Computed values

Within r2SCAN, HfPtIn (P-62c, #190) is found to have a Hf 5d PDOS at E_F (states/eV/Hf atom) of 0.55, a Pt 5d PDOS at E_F (states/eV/Pt atom) of 0.15, an In 5s PDOS at E_F (states/eV/In atom) of 0.013 and an In 5p PDOS at E_F (states/eV/In atom) of 0.16.
RhCuSb6 (C2/m, #12) was studied in r2SCAN+rVV10, where its Rh 4d PDOS at E_F (states/eV/Rh atom) equals 0.37, its Cu 3d PDOS at E_F (states/eV/Cu atom) equals 0.26, its Sb 5s PDOS at E_F (states/eV/Sb atom) equals 0.062 and its Sb 5p PDOS at E_F (states/eV/Sb atom) equals 0.35.
SrPd2Ag (R-3m) was studied in r2SCAN, where its Sr 4d PDOS at E_F (states/eV/Sr atom) equals 0.21, its Pd 4d PDOS at E_F (states/eV/Pd atom) equals 0.22 and its Ag 4d PDOS at E_F (states/eV/Ag atom) equals 0.038.
Within r2SCAN, Ba2LaCu6 (P6/mmm) is found to have a Ba 5d PDOS at E_F (states/eV/Ba atom) of 0.85, a La 5d PDOS at E_F (states/eV/La atom) of 1.31, a La 4f PDOS at E_F (states/eV/La atom) of 0.12 and a Cu 3d PDOS at E_F (states/eV/Cu atom) of 0.067.
TaIr2Pd (P4/mmm) was studied in r2SCAN, where its Ta 5d PDOS at E_F (states/eV/Ta atom) equals 0.16, its Ir 5d PDOS at E_F (states/eV/Ir atom) equals 0.91 and its Pd 4d PDOS at E_F (states/eV/Pd atom) equals 0.59.
Within r2SCAN+rVV10, NbNiSe5 (Cmcm, #63) is found to have a Ni 3d PDOS at E_F (states/eV/Ni atom) of 0.20, a Nb 4d PDOS at E_F (states/eV/Nb atom) of 0.13 and a Se 4p PDOS at E_F (states/eV/Se atom) of 0.23.
Nb5S8 (P312, #149) was studied in r2SCAN+rVV10, where its Nb 4d PDOS at E_F (states/eV/Nb atom) equals 0.54 and its S 3p PDOS at E_F (states/eV/S atom) equals 0.095.
Hf2CoPdCu2Al2 (P-4m2) was studied in r2SCAN, where its Hf 5d PDOS at E_F (states/eV/Hf atom) equals 0.58, its Co 3d PDOS at E_F (states/eV/Co atom) equals 0.36, its Pd 4d PDOS at E_F (states/eV/Pd atom) equals 0.12, its Cu 3d PDOS at E_F (states/eV/Cu atom) equals 0.14 and its Al 3p PDOS at E_F (states/eV/Al atom) equals 0.23.
LaYAl (I4mm, #107) was studied in r2SCAN, where its La 5d PDOS at E_F (states/eV/La atom) equals 0.81, its La 4f PDOS at E_F (states/eV/La atom) equals 0.11, its Y 4d PDOS at E_F (states/eV/Y atom) equals 0.78 and its Al 3p PDOS at E_F (states/eV/Al atom) equals 0.26.
Within r2SCAN, TiNbZn (Fmm2) is found to have a Ti 3d PDOS at E_F (states/eV/Ti atom) of 0.65, a Nb 4d PDOS at E_F (states/eV/Nb atom) of 0.61 and a Zn 3d PDOS at E_F (states/eV/Zn atom) of 0.010.
Within r2SCAN, YHfIn (P4/nmm, #129) is found to have an Y 4d PDOS at E_F (states/eV/Y atom) of 0.59, a Hf 5d PDOS at E_F (states/eV/Hf atom) of 0.79, an In 5s PDOS at E_F (states/eV/In atom) of 0.020 and an In 5p PDOS at E_F (states/eV/In atom) of 0.33.
Ca2LaIn9 (P4/mmm, #123) was studied in r2SCAN, where its Ca 3d PDOS at E_F (states/eV/Ca atom) equals 0.38, its La 5d PDOS at E_F (states/eV/La atom) equals 0.68, its La 4f PDOS at E_F (states/eV/La atom) equals 0.13, its In 5s PDOS at E_F (states/eV/In atom) equals 0.097 and its In 5p PDOS at E_F (states/eV/In atom) equals 0.32.
CeRu4B4 (I4_1/acd, #142) was studied in r2SCAN, where its Ce 5d PDOS at E_F (states/eV/Ce atom) equals 0.066, its Ce 4f PDOS at E_F (states/eV/Ce atom) equals 0.19, its Ru 4d PDOS at E_F (states/eV/Ru atom) equals 0.16 and its B 2p PDOS at E_F (states/eV/B atom) equals 0.045.
Within r2SCAN, La3NiIn11 (P4/mmm, #123) is found to have a La 5d PDOS at E_F (states/eV/La atom) of 0.51, a La 4f PDOS at E_F (states/eV/La atom) of 0.14, a Ni 3d PDOS at E_F (states/eV/Ni atom) of 0.50, an In 5s PDOS at E_F (states/eV/In atom) of 0.087 and an In 5p PDOS at E_F (states/eV/In atom) of 0.28.
Within r2SCAN, TaRuCu2 (I4/mmm, #139) is found to have a Ta 5d PDOS at E_F (states/eV/Ta atom) of 0.61, a Ru 4d PDOS at E_F (states/eV/Ru atom) of 0.28 and a Cu 3d PDOS at E_F (states/eV/Cu atom) of 0.13.
HgCr5Se8 (C2/m, #12) was studied in r2SCAN, where its Hg 5d PDOS at E_F (states/eV/Hg atom) equals 0.003, its Cr 3d PDOS at E_F (states/eV/Cr atom) equals 0.21 and its Se 4p PDOS at E_F (states/eV/Se atom) equals 0.32.
YMgInGe2 (P3m1, #156) was studied in r2SCAN, where its Y 4d PDOS at E_F (states/eV/Y atom) equals 0.21, its In 5s PDOS at E_F (states/eV/In atom) equals 0.025, its In 5p PDOS at E_F (states/eV/In atom) equals 0.028, its Ge 4s PDOS at E_F (states/eV/Ge atom) equals 0.006 and its Ge 4p PDOS at E_F (states/eV/Ge atom) equals 0.068.
TiVRu (Cmcm, #63) was studied in r2SCAN, where its Ti 3d PDOS at E_F (states/eV/Ti atom) equals 0.31, its V 3d PDOS at E_F (states/eV/V atom) equals 0.50 and its Ru 4d PDOS at E_F (states/eV/Ru atom) equals 0.18.
Within r2SCAN, LiV2B6 (P6/mmm, #191) is found to have a V 3d PDOS at E_F (states/eV/V atom) of 0.94 and a B 2p PDOS at E_F (states/eV/B atom) of 0.10.
La4Y11S22 (C2/m) was studied in r2SCAN, where its La 5d PDOS at E_F (states/eV/La atom) equals 0.26, its La 4f PDOS at E_F (states/eV/La atom) equals 0.035, its Y 4d PDOS at E_F (states/eV/Y atom) equals 0.10 and its S 3p PDOS at E_F (states/eV/S atom) equals 0.011.
Within r2SCAN, ZrCu5Al7 (Imm2, #44) is found to have a Zr 4d PDOS at E_F (states/eV/Zr atom) of 0.85, a Cu 3d PDOS at E_F (states/eV/Cu atom) of 0.053 and an Al 3p PDOS at E_F (states/eV/Al atom) of 0.17.
Within r2SCAN, Pd2SnSb (P-6m2, #187) is found to have a Pd 4d PDOS at E_F (states/eV/Pd atom) of 0.20, a Sn 5s PDOS at E_F (states/eV/Sn atom) of 0.077, a Sn 5p PDOS at E_F (states/eV/Sn atom) of 0.31, a Sb 5s PDOS at E_F (states/eV/Sb atom) of 0.051 and a Sb 5p PDOS at E_F (states/eV/Sb atom) of 0.49.
Hf2S (dihafnium sulfide) (P-3m1, #164) was studied in r2SCAN, where its Hf 5d PDOS at E_F (states/eV/Hf atom) equals 0.33 and its S 3p PDOS at E_F (states/eV/S atom) equals 0.021.
Within r2SCAN, Ga6AlSn (P4/mmm, #123) is found to have a Ga 4s PDOS at E_F (states/eV/Ga atom) of 0.11, a Ga 4p PDOS at E_F (states/eV/Ga atom) of 0.25, an Al 3p PDOS at E_F (states/eV/Al atom) of 0.21, a Sn 5s PDOS at E_F (states/eV/Sn atom) of 0.069 and a Sn 5p PDOS at E_F (states/eV/Sn atom) of 0.36.